formula & method & result \\
\hline
K-doped SnS (10^18.9 cm⁻³) grown at 500 °C with an anion share of 1 & HSE (33% exact exchange) defect energies in mass action & log10 of the holes per cm³ 19.22; log10 of the compensating charge per cm³ 14.39; supersaturation 0.0883 eV \\
S-doped CuI (10^18.5 cm⁻³) grown at 350 °C with an anion share of 1 & VASP (PBEsol with hybrid band edges) & log10 of the holes per cm³ 19.47; acceptor level 0.327 eV; log10 of the compensating charge per cm³ 18.39; log10 of the solubility per cm³ 19.16; supersaturation -0.0434 eV \\
SnSe, doped with 10^18.41 cm⁻³ Na, grown at 300 °C with anion share 1 & VASP (PBEsol with hybrid band edges) & log10 of the holes per cm³ 18.43; supersaturation -0.236 eV \\
P-doped (10^19.35 cm⁻³) ZnTe alloyed with 15% CdTe and grown at 1000 °C with an anion share of 0.2 & HSE (33% exact exchange) defect energies in mass action & log10 of the holes per cm³ 19.32; supersaturation -0.122 eV \\
beryllium-doped BP with a dopant concentration of 10^19.2 cm⁻³, annealed at 925 °C after growth at 1100 °C, an anion share of 0.5 and a hydrogen partial pressure of 10^−2 bar & VASP (PBEsol) & log10 of the holes per cm³ 19.20; acceptor level 0.0710 eV; log10 of the solubility per cm³ 19.55; supersaturation -0.150 eV \\
4H-SiC, doped with 10^20.7 cm⁻³ Al, grown at 1400 °C with anion share 1 & VASP (PBEsol) & log10 of the holes per cm³ 20.70; supersaturation 0.634 eV \\
GaP, doped with 10^17.3 cm⁻³ Be, grown at 750 °C with anion share 0.45 & our DFT code (r2SCAN) & log10 of the holes per cm³ 17.26; supersaturation -1.04 eV \\
GaP, doped with 10^19.2 cm⁻³ C, grown at 1000 °C with anion share 0.8 and 10^−1.5 bar of hydrogen, annealed at 375 °C & VASP (PBEsol) & log10 of the holes per cm³ 19.19; acceptor level 0.0392 eV; supersaturation 1.43 eV \\